First-principles data

| crystal | space group | system | method | remark | result |
|---|---|---|---|---|---|
| MgO | Fm-3m | B on Mg's site next to F on O's site, in its lowest form at each charge | HSE06 | not checked against measurements | lowest principal value of the elastic dipole (positive if it expands the crystal) (charge 0) -1.2 eV; middle principal value of the elastic dipole (positive if it expands the crystal) (charge 0) 11.8 eV; highest principal value of the elastic dipole (positive if it expands the crystal) (charge 0) 21.8 eV |
| alpha-quartz SiO2 | - | Cd at the Si position (Cd_Si), in its lowest form at each charge | HSEsol | a doubtful state; depends on the cell's size; not checked against measurements | lowest principal value of the elastic dipole (positive if it expands the crystal) (charge 0) -18.6 eV; middle principal value of the elastic dipole (positive if it expands the crystal) (charge 0) 1.4 eV; highest principal value of the elastic dipole (positive if it expands the crystal) (charge 0) 15.9 eV |
| monoclinic HfO2 | P21/c | interstitial Ti, in its lowest form at each charge | HSE06 | not checked against measurements | lowest principal value of the elastic dipole (positive if it expands the crystal) (charge +4, Fermi level at the valence band top) 5.3 eV; middle principal value of the elastic dipole (positive if it expands the crystal) (charge +4, Fermi level at the valence band top) 20.2 eV; highest principal value of the elastic dipole (positive if it expands the crystal) (charge +4, Fermi level at the valence band top) 29.9 eV |
| AlN | - | vacancy-H pair (Vac_N–H_i), in its lowest form at each charge | DD-r2SCAN | not checked against measurements | lowest principal value of the elastic dipole (positive if it expands the crystal) (charge -1, Fermi level at the valence band top) -0.8 eV; middle principal value of the elastic dipole (positive if it expands the crystal) (charge -1, Fermi level at the valence band top) 4.1 eV; highest principal value of the elastic dipole (positive if it expands the crystal) (charge -1, Fermi level at the valence band top) 8.5 eV |
| corundum (Al2O3) | - | In interstitial (In_i), in the lowest form on its migration path | HSE06 | a rival form or path lies close; not checked against measurements | lowest principal value of the elastic dipole (positive if it expands the crystal) (charge +1, Fermi level at the valence band top) 37.4 eV; middle principal value of the elastic dipole (positive if it expands the crystal) (charge +1, Fermi level at the valence band top) 41.9 eV; highest principal value of the elastic dipole (positive if it expands the crystal) (charge +1, Fermi level at the valence band top) 56.1 eV |
| monoclinic Ga2O3 | - | Ge-vacancy pair (Ge_Ga–Vac_Ga), in the lowest form on its migration path | HSE06 | not checked against measurements | lowest principal value of the elastic dipole (positive if it expands the crystal) (charge -2, Fermi level at the valence band top) -13.5 eV; middle principal value of the elastic dipole (positive if it expands the crystal) (charge -2, Fermi level at the valence band top) 4.8 eV; highest principal value of the elastic dipole (positive if it expands the crystal) (charge -2, Fermi level at the valence band top) 6.8 eV |
| HfZrO4 | Pc | vacancy of Zr, an ordered alloy, in its lowest form at each charge | DD-r2SCAN | not checked against measurements | lowest principal value of the elastic dipole (positive if it expands the crystal) (charge -4, Fermi level at the valence band top) 4.4 eV; middle principal value of the elastic dipole (positive if it expands the crystal) (charge -4, Fermi level at the valence band top) 19.1 eV; highest principal value of the elastic dipole (positive if it expands the crystal) (charge -4, Fermi level at the valence band top) 20.3 eV |
| bixbyite Y2O3 | - | Si interstitial (Si_i), in the lowest form on its migration path | r²SCAN | not checked against measurements | lowest principal value of the elastic dipole (positive if it expands the crystal) (charge +4, Fermi level at the valence band top) 18.3 eV; middle principal value of the elastic dipole (positive if it expands the crystal) (charge +4, Fermi level at the valence band top) 19.8 eV; highest principal value of the elastic dipole (positive if it expands the crystal) (charge +4, Fermi level at the valence band top) 22.6 eV |
| GaN | - | N-N pair (N_i–N_i), in its lowest form at each charge | DD-r2SCAN | not checked against measurements | lowest principal value of the elastic dipole (positive if it expands the crystal) (charge 0) 16.0 eV; middle principal value of the elastic dipole (positive if it expands the crystal) (charge 0) 24.0 eV; highest principal value of the elastic dipole (positive if it expands the crystal) (charge 0) 34.3 eV |
| 4H-SiC | - | Sn-vacancy pair (Sn_Si–Vac_Si), in the lowest form on its migration path | HSE06 | a rival form or path lies close; the supercell may bias an open shell's anisotropy; not checked against measurements | lowest principal value of the elastic dipole (positive if it expands the crystal) (charge -2, Fermi level at the valence band top) 14.2 eV; middle principal value of the elastic dipole (positive if it expands the crystal) (charge -2, Fermi level at the valence band top) 15.2 eV; highest principal value of the elastic dipole (positive if it expands the crystal) (charge -2, Fermi level at the valence band top) 27.3 eV |
| diamond (C) | - | substitutional Ir dopant (Ir_C), in its lowest form at each charge | r²SCAN | - | lowest principal value of the elastic dipole (positive if it expands the crystal) (charge 0) 36.6 eV; middle principal value of the elastic dipole (positive if it expands the crystal) (charge 0) 36.6 eV; highest principal value of the elastic dipole (positive if it expands the crystal) (charge 0) 46.5 eV |
| beta-Si3N4 | P63/m | In interstitial (In_i), in the lowest form on its migration path | PBEsol | not checked against measurements | lowest principal value of the elastic dipole (positive if it expands the crystal) (charge +1, Fermi level at the valence band top) -0.3 eV; middle principal value of the elastic dipole (positive if it expands the crystal) (charge +1, Fermi level at the valence band top) 15.3 eV; highest principal value of the elastic dipole (positive if it expands the crystal) (charge +1, Fermi level at the valence band top) 15.3 eV |
| InGaZnO4 | P2/m | Li on Zn's site next to N on O's site, with its cations ordered, in its lowest form at each charge | r²SCAN | the supercell may bias an open shell's anisotropy; not checked against measurements | lowest principal value of the elastic dipole (positive if it expands the crystal) (charge -1, Fermi level at the valence band top) -3.4 eV; middle principal value of the elastic dipole (positive if it expands the crystal) (charge -1, Fermi level at the valence band top) -0.7 eV; highest principal value of the elastic dipole (positive if it expands the crystal) (charge -1, Fermi level at the valence band top) 0.8 eV |
| θ-CuAl2 | - | Fe at the Al position (Fe_Al) | RPBE | not checked against measurements | lowest principal value of the elastic dipole (positive if it expands the crystal) -5.1 eV; middle principal value of the elastic dipole (positive if it expands the crystal) -2.7 eV; highest principal value of the elastic dipole (positive if it expands the crystal) -1.5 eV |
| Ru | - | substitutional In dopant (In_Ru) | RPBE | the same calculation in PBEsol missed its lab check | lowest principal value of the elastic dipole (positive if it expands the crystal) 10.2 eV; middle principal value of the elastic dipole (positive if it expands the crystal) 10.2 eV; highest principal value of the elastic dipole (positive if it expands the crystal) 15.2 eV |
| GaAs | - | Ti at the Ga position (Ti_Ga), in its lowest form at each charge | DD-r2SCAN | - | lowest principal value of the elastic dipole (positive if it expands the crystal) (charge 0) 2.4 eV; middle principal value of the elastic dipole (positive if it expands the crystal) (charge 0) 2.4 eV; highest principal value of the elastic dipole (positive if it expands the crystal) (charge 0) 4.0 eV |
| Si | - | C-vacancy pair (C_Si–Vac_Si), in its lowest form at each charge | r²SCAN | - | lowest principal value of the elastic dipole (positive if it expands the crystal) (charge -1, Fermi level at the valence band top) -34.3 eV; middle principal value of the elastic dipole (positive if it expands the crystal) (charge -1, Fermi level at the valence band top) -18.3 eV; highest principal value of the elastic dipole (positive if it expands the crystal) (charge -1, Fermi level at the valence band top) -4.3 eV |
| cubic In2O3 | - | Au at the In position (Au_In), in its lowest form at each charge | r²SCAN | not checked against measurements | lowest principal value of the elastic dipole (positive if it expands the crystal) (charge +2, Fermi level at the valence band top) -2.3 eV; middle principal value of the elastic dipole (positive if it expands the crystal) (charge +2, Fermi level at the valence band top) -2.3 eV; highest principal value of the elastic dipole (positive if it expands the crystal) (charge +2, Fermi level at the valence band top) 0.1 eV |
| monoclinic ZrO2 | P21/c | Si on Zr's site next to interstitial F, in its lowest form at each charge | HSE06 | not checked against measurements | lowest principal value of the elastic dipole (positive if it expands the crystal) (charge -1, Fermi level at the valence band top) 14.2 eV; middle principal value of the elastic dipole (positive if it expands the crystal) (charge -1, Fermi level at the valence band top) 18.5 eV; highest principal value of the elastic dipole (positive if it expands the crystal) (charge -1, Fermi level at the valence band top) 20.0 eV |
| Si2N2O | Cmc21 | C on N's site, in its lowest form at each charge | r²SCAN | not checked against measurements | lowest principal value of the elastic dipole (positive if it expands the crystal) (charge -1, Fermi level at the valence band top) 3.2 eV; middle principal value of the elastic dipole (positive if it expands the crystal) (charge -1, Fermi level at the valence band top) 7.5 eV; highest principal value of the elastic dipole (positive if it expands the crystal) (charge -1, Fermi level at the valence band top) 9.1 eV |
| rutile GeO2 | P42/mnm | Si-vacancy pair (Si_Ge–Vac_Ge), in its lowest form at each charge | HSE06 | the supercell may bias an open shell's anisotropy; not checked against measurements | lowest principal value of the elastic dipole (positive if it expands the crystal) (charge -3, Fermi level at the valence band top) -3.5 eV; middle principal value of the elastic dipole (positive if it expands the crystal) (charge -3, Fermi level at the valence band top) 7.2 eV; highest principal value of the elastic dipole (positive if it expands the crystal) (charge -3, Fermi level at the valence band top) 9.5 eV |
| wurtzite BeO | P63mc | B at the Be position (B_Be), in its lowest form at each charge | r²SCAN | not checked against measurements | lowest principal value of the elastic dipole (positive if it expands the crystal) (charge -1, Fermi level at the valence band top) 1.1 eV; middle principal value of the elastic dipole (positive if it expands the crystal) (charge -1, Fermi level at the valence band top) 4.6 eV; highest principal value of the elastic dipole (positive if it expands the crystal) (charge -1, Fermi level at the valence band top) 17.2 eV |